DFT results

DFT-r2SCAN run on ScZr2Rh3 (P4/mmm) finished: volume-normalized absorption cross section of a small nanosphere in water (400–700 nm) = 18 μm²/μm³, volume-normalized absorption cross section of a small nanosphere in water (700–1350 nm) = 6.8 μm²/μm³